Calculated properties

ScGa2Cu3O6 (C2/m) by PBEsol0 (remark: doubtful: it includes the strain energy of another functional's geometry) => mixing enthalpy with respect to R-3m ScCuO2 and R-3m GaCuO2 26.29 meV/atom